With rev-vdW-DF2, we obtain for TiO₂ (anatase) (-2.25% uniaxial deformation along [001], cell otherwise fixed) a lowest optical phonon at the zone centre (negative if imaginary) of 134.0 cm⁻¹.

With r2SCAN+D3(BJ)-ATM, we obtain for delta-GaSe (#186) (-2.4% equibiaxial strain in (0001)) a lowest optical phonon at the zone centre (negative if imaginary) of 11.37 cm⁻¹, a mean electronic relative permittivity of 6.707 and a long-wavelength refractive index (mean over directions) of 2.590. In the lab, unstrained GaSe (phase not stated) shows an electronic permittivity of 6.55 and a refractive index of 2.75 (single crystal, at 1547 nm).